PBEsol predicts that Ga₁₄Se₇Bi₂Te₁₂ (No. 1) (two solute atoms near each other) has a calculated widest gap in the density of states around EF of 0.407 eV and a calculated gap between the highest occupied and lowest unoccupied levels of 0.000 eV.
DD-RSH-CAM gives Sr₂YAgSe₄ (No. 10) a calculated widest gap in the density of states around EF of 1.995 eV and a calculated gap between the highest occupied and lowest unoccupied levels of 1.995 eV.
TASK predicts that ordered Mg₀.₂Hg₀.₈Te (No. 8) has a calculated widest gap in the density of states around EF of 0.448 eV and a calculated gap between the highest occupied and lowest unoccupied levels of 0.448 eV.
Experiment gives undoped SrSnO3 (perovskite, Pnma) an optical gap of 4.06 eV. r2SCANh gives a Cr atom occupying a Sn lattice site (Cr_Sn) in orthorhombic SrSnO₃ (No. 62) (substitution level 1/8) (remark: doubtful) a calculated widest gap in the density of states around EF of 2.005 eV.
HSE06 predicts that a Sb atom occupying a Cd lattice site (Sb_Cd) (site 5 of 5) in Cd₅Zn₅S₈Te₂ (No. 1) (substitution level 1/10) (remark: doubtful) has a calculated widest gap in the density of states around EF of 0.954 eV.
r2SCANh gives a neutral Ga-on-In antisite defect (Ga_In) (site 3 of 3) in ordered In₀.₃₇₅Ga₀.₆₂₅As (No. 6) (periodic cell with 32 atoms) a calculated widest gap in the density of states around EF of 0.777 eV and a calculated gap between the highest occupied and lowest unoccupied levels of 0.777 eV.
DD-RSH-CAM predicts that ordered K₀.₄Li₀.₆Br (No. 12) has a calculated widest gap in the density of states around EF of 7.641 eV and a calculated gap between the highest occupied and lowest unoccupied levels of 7.641 eV.
HSE06 predicts that a neutral vacancy on the O sublattice (V_O) (site 3 of 4) in NaNpCO₅ (No. 31) (periodic cell with 32 atoms) (remark: doubtful) has a calculated widest gap in the density of states around EF of 2.001 eV.
HSE06 predicts that a Ba atom occupying a Ca lattice site (Ba_Ca) in triclinic CaGe₂O₅ (substitution level 1/4) has a calculated widest gap in the density of states around EF of 4.373 eV and a calculated gap between the highest occupied and lowest unoccupied levels of 4.373 eV.
Experimentally, undoped InGaZnO4 (R-3m) has a band gap of 3.5 eV (single crystal). r2SCAN+D3(BJ)-ATM predicts that a B atom occupying a Ga lattice site (B_Ga) in InGaZnO₄ (No. 160) (substitution level 1/4) has a calculated widest gap in the density of states around EF of 1.407 eV and a calculated gap between the highest occupied and lowest unoccupied levels of 1.407 eV.
HSE06 gives MgHgI2 (P63/mmc) a calculated widest gap in the density of states around EF of 3.581 eV and a calculated gap between the highest occupied and lowest unoccupied levels of 3.581 eV.
PBEsol predicts that a neutral vacancy on the S sublattice (V_S) (site 2 of 4) in MgCd₅S₄Te₂ (No. 8) (periodic cell with 36 atoms) has a calculated widest gap in the density of states around EF of 1.225 eV and a calculated gap between the highest occupied and lowest unoccupied levels of 1.225 eV.
DD-PBE0 gives a Cu atom occupying a Co lattice site (Cu_Co) in Ba₂CoSi₂O₇ (No. 113) (substitution level 1/4) (remark: doubtful) a calculated widest gap in the density of states around EF of 4.117 eV.
HSE06 gives ordered Sb₂S₁.₅Te₁.₅ (No. 1) a calculated widest gap in the density of states around EF of 1.377 eV and a calculated gap between the highest occupied and lowest unoccupied levels of 1.377 eV.
TASK predicts that a Si atom occupying a Sb lattice site (Si_Sb) in SrAuSbTe₃ (No. 11) (substitution level 1/4) has a calculated widest gap in the density of states around EF of 1.012 eV and a calculated gap between the highest occupied and lowest unoccupied levels of 0.000 eV.
LDA predicts that a neutral vacancy on the Te sublattice (V_Te) in a sheet of ZrTeS₄ (periodic cell with 36 atoms) has a calculated widest gap in the density of states around EF of 1.054 eV and a calculated gap between the highest occupied and lowest unoccupied levels of 0.052 eV.
r2SCAN0 predicts that a neutral vacancy on the Se sublattice (V_Se) in RbFeSe₂ (No. 15) (periodic cell with 32 atoms) has a calculated widest gap in the density of states around EF of 3.121 eV, a calculated gap between the highest occupied and lowest unoccupied levels of 3.121 eV, a net spin magnetization integrated over the cell of 0.000 Bohr magnetons and a largest atomic spin magnetic moment of 3.842 Bohr magnetons.
Experimentally, undoped Nb2O5 (U3O8 type) has a band gap of 3.3 eV. DSH gives P substituting for O (next to 3 Nb) in R-Nb2O5 (C2/m) (1 in 30) a calculated widest gap in the density of states around EF of 2.979 eV, a calculated gap between the highest occupied and lowest unoccupied levels of 2.979 eV, a net spin magnetization integrated over the cell of 1 Bohr magnetons and a largest atomic spin magnetic moment of 0.524 Bohr magnetons.
HLE17 predicts that a Ga atom occupying an Al lattice site (Ga_Al) (site 2 of 2) in BaAl₄O₇ (No. 31) (doped with 12.5% gallium) has a calculated widest gap in the density of states around EF of 5.175 eV and a calculated gap between the highest occupied and lowest unoccupied levels of 5.175 eV.
LDA predicts that a Bi atom occupying a Te lattice site (Bi_Te) (site 2 of 2) in Mg₂Cd₂STe₃ (No. 5) (substitution level 1/12) (remark: doubtful) has a calculated widest gap in the density of states around EF of 0.551 eV.
r2SCAN50 gives a neutral Tl interstitial in NaTl2MnCl6 (I4/m) (30-atom cell) (remark: doubtful: the moment doesn't fit the electron count, so bands are partly filled on this k-mesh) a calculated widest gap in the density of states around EF of 1.315 eV, a calculated gap between the highest occupied and lowest unoccupied levels of 0.000 eV, a net spin magnetization integrated over the cell of 14 Bohr magnetons and a largest atomic spin magnetic moment of 4.626 Bohr magnetons.
HSE06+D3(BJ) gives a neutral vacancy on the Bi sublattice (V_Bi) in Po₂Bi₂Se (No. 166) (periodic cell with 35 atoms) a calculated widest gap in the density of states around EF of 0.347 eV and a largest atomic spin magnetic moment of 0.434 Bohr magnetons.
r2SCAN+rVV10 gives Cs substituting for Rb in Rb2NiBr5 (I4mm) (1 in 8) a calculated widest gap in the density of states around EF of 0.521 eV and a calculated gap between the highest occupied and lowest unoccupied levels of 0.521 eV.
PBEsol gives B substituting for Si in beta-Y2Si2O7 (C2/m) (1 in 6) a calculated widest gap in the density of states around EF of 4.382 eV and a calculated gap between the highest occupied and lowest unoccupied levels of 0.067 eV.